When a free-standing (001) film of 6 cation layers cut from monoclinic (P21/c) Hf0.5Zr0.5O2 (Hf and Zr in alternate planes, with 1 H2O taken up on each face per 27 Å² cell) is calculated with r2SCAN+rVV10 (remark: not checked against measurements; sensitive to the arrangement of H), the average bond length of 2-fold coordinated O at the surface with the lower vacuum level is 1.99 Å, the average Bader charge of O bonded to 2 cations at the surface with the lower vacuum level is -1.24 e, the average bond length of 3-fold coordinated O at the surface with the lower vacuum level is 2.11 Å, the average Bader charge of O bonded to 3 cations at the surface with the lower vacuum level is -1.32 e, the average cation–OH bond length for OH coordinated to 2 cations on the lower-vacuum-level face is 2.17 Å and the average Bader charge of OH bonded to 2 cations on the surface with the lower vacuum level is -0.68 e.
When a free-standing (110) slab of tetragonal (P42/nmc) ZrO₂ with 6 cation layers (indexed with a = 3.6 Å, b = 3.6 Å, c = 5.2 Å, clean slab biaxially strained by +1.5%, symmetry fixed) is calculated with r2SCAN+rVV10 (remark: not checked against measurements; keeps its phase only while its symmetry is held), the average surface M–O_2c bond length is 2.06 Å, the average q_Bader of surface O bound to 2 cations is -1.27 e, the average surface M–O_4c bond length is 2.27 Å and the average q_Bader of surface O bound to 4 cations is -1.35 e.
We ran r2SCAN+rVV10 on a free-standing (100) slab of tetragonal (P42/nmc) HfO₂ with 8 cation layers (Miller indices referred to a 3.6 × 3.6 × 5.2 Å cell, under -3% biaxial strain, clean surfaces) (remark: not checked against measurements; the film left that phase as it relaxed, and what it became depends on the search) and found that its average surface M–O_2c bond length is 2.04 Å, its average q_Bader of surface O bound to 2 cations is -1.27 e, its average surface M–O_3c bond length is 2.13 Å and its average q_Bader of surface O bound to 3 cations is -1.31 e.